According to DFT (PBEsol), Cs3AgTe [P63/m] (-1.5% uniaxial strain along [0001], other dimensions held) has a calculated energy band gap of 0.00 eV. According to HSE06 hybrid DFT, Pt$_4$Al$_3$GaGe$_4$ [P$\bar{4}$3m] has a calculated energy band gap of 0.00 eV. According to DFT (PBEsol), BeZn$_2$S$_2$Se [P3m1] has a calculated energy band gap of 1.94 eV. At the HSE06 hybrid DFT level, GaNbO$_4$ [Cmcm] shows a calculated energy band gap of 5.21 eV.